(010) Ga2NP surface (Cm, No. 8), 5.3 Å thick film by r2SCAN -> conduction band minimum below the vacuum level 4.19 eV
(110) Ag2MnCr2S6 surface (C2/m, No. 12), 10.1 Å thick film by WC -> conduction band minimum below the vacuum level 4.80 eV
(100) AgZnAsO4 surface (I-4, No. 82), 7.5 Å thick film by TASK -> conduction band minimum below the vacuum level 4.12 eV
(110) RbHgF2Br surface (P21/m, No. 11), 7.8 Å thick film by HISS -> conduction band minimum below the vacuum level 3.49 eV
(010) Ag2Au2AsF surface (Fdd2, No. 43), 3.6 Å thick film by PBEsol -> conduction band minimum below the vacuum level 4.06 eV
ordered ZrSe1.5Te0.5 (Cc, No. 9), 2D sheet, thickness 1 layer by HISS+SOC -> conduction band minimum below the vacuum level 4.92 eV
(010) Mg3SSe2 surface (Cc, No. 9), 6.2 Å thick film by HSE06 -> conduction band minimum below the vacuum level 2.84 eV
ThP2S6 (P42/m), (101) surface, 11.3 Å film by r2SCAN+SOC -> conduction band minimum below the vacuum level 4.24 eV